Calculated properties

bare Ru(0001), reaction Ru(EtCp)2 → C14H17Ru* + H* (by C-H scission; Ru(EtCp)2 = bis(ethylcyclopentadienyl)ruthenium) at a full inhibitor layer of chlorotrimethylsilane (bound by SiMe3Cl → SiC3H8Cl* + ½ H2; 1.9 per nm²), 1.57 nm² cell
functional: r2SCAN+rVV10
remark: an unconfirmed saddle; other bonds change too; the inhibitors move aside, over an unknown barrier
atoms-in-molecules (AIM) charge of the reacting C atom at the transition state: -0.34 e
atoms-in-molecules (AIM) charge of the reacting H atom at the transition state: 0.07 e